{"formula": "La3ThSi8", "sg": "P6/mmm", "xc": "r2SCAN meta-GGA", "modulus of rigidity (G) [GPa]": 30, "Young's modulus [GPa]": 82}
{"formula": "SnTaS2", "sg": "P6_3/mmc", "xc": "DFT (PBEsol)", "modulus of rigidity (G) [GPa]": 31, "Young's modulus [GPa]": 83}
{"formula": "KSr2Ca2Pt4Zn2P6", "sg": "P-3m1", "xc": "r2SCAN meta-GGA", "modulus of rigidity (G) [GPa]": 37, "Young's modulus [GPa]": 96}
{"formula": "Ca3GeSe4", "sg": "R-3m", "xc": "r2SCAN+rVV10", "modulus of rigidity (G) [GPa]": 38, "Young's modulus [GPa]": 92}
{"formula": "AuSnTe", "sg": "P213", "xc": "r2SCAN+rVV10", "modulus of rigidity (G) [GPa]": 26, "Young's modulus [GPa]": 70}
{"formula": "SrGe3Si4", "sg": "P-3m1", "xc": "r2SCAN meta-GGA", "modulus of rigidity (G) [GPa]": 55, "Young's modulus [GPa]": 132}
{"formula": "Y2GeSe", "sg": "R-3m", "xc": "r2SCAN meta-GGA", "modulus of rigidity (G) [GPa]": 47, "Young's modulus [GPa]": 115}
{"formula": "potassium cuprate(III)", "sg": "Pmmm", "xc": "r2SCAN+U", "modulus of rigidity (G) [GPa]": 31.4, "Young's modulus [GPa]": 80.7}
{"formula": "Sr4O3", "sg": "R-3m", "xc": "r2SCAN+rVV10", "modulus of rigidity (G) [GPa]": 23, "Young's modulus [GPa]": 60}
{"formula": "Cu4Zn", "sg": "I4/m", "xc": "r2SCAN meta-GGA", "modulus of rigidity (G) [GPa]": 51, "Young's modulus [GPa]": 137}
{"formula": "CaFe3NiP12", "sg": "R-3", "xc": "r2SCAN meta-GGA", "modulus of rigidity (G) [GPa]": 132, "Young's modulus [GPa]": 309}
{"formula": "AgCuSiTe3", "sg": "Cc", "xc": "r2SCAN meta-GGA", "modulus of rigidity (G) [GPa]": 21, "Young's modulus [GPa]": 54}
{"formula": "ThZrRu2", "sg": "Fm-3m", "xc": "DFT (PBEsol)", "modulus of rigidity (G) [GPa]": 26, "Young's modulus [GPa]": 74}
{"formula": "Cs5TlSc2(BO3)4", "sg": "P1", "xc": "r2SCAN meta-GGA", "modulus of rigidity (G) [GPa]": 9, "Young's modulus [GPa]": 25}
{"formula": "Sc5Zr4TiCo5Ni5As10", "sg": "R3m", "xc": "r2SCAN meta-GGA", "modulus of rigidity (G) [GPa]": 83, "Young's modulus [GPa]": 209}
{"formula": "SnTa2O6", "sg": "P-31m", "xc": "r2SCAN meta-GGA", "modulus of rigidity (G) [GPa]": 44, "Young's modulus [GPa]": 115}
{"formula": "Mg5Fe(CO3)6", "sg": "P-3", "xc": "r2SCAN meta-GGA", "modulus of rigidity (G) [GPa]": 65, "Young's modulus [GPa]": 165}
{"formula": "PrNiSbO6", "sg": "P312", "xc": "r2SCAN meta-GGA", "modulus of rigidity (G) [GPa]": 68, "Young's modulus [GPa]": 178}
{"formula": "Ti2SnO6", "sg": "Pbcn", "xc": "r2SCAN meta-GGA", "modulus of rigidity (G) [GPa]": 96, "Young's modulus [GPa]": 252}
{"formula": "Ni3ZnAl2", "sg": "P-3m1", "xc": "r2SCAN meta-GGA", "modulus of rigidity (G) [GPa]": 64, "Young's modulus [GPa]": 170}
{"formula": "Ba4Pd", "sg": "I4/mmm", "xc": "r2SCAN+rVV10", "modulus of rigidity (G) [GPa]": 8, "Young's modulus [GPa]": 19}
{"formula": "LiSrCu2Sb2", "sg": "P-3m1", "xc": "r2SCAN meta-GGA", "modulus of rigidity (G) [GPa]": 27, "Young's modulus [GPa]": 69}
{"formula": "TiV2O7", "sg": "Pa-3", "xc": "r2SCAN meta-GGA", "modulus of rigidity (G) [GPa]": 39, "Young's modulus [GPa]": 97}
{"formula": "Hf2TcB2", "sg": "P4/mbm", "xc": "r2SCAN meta-GGA", "modulus of rigidity (G) [GPa]": 173, "Young's modulus [GPa]": 415}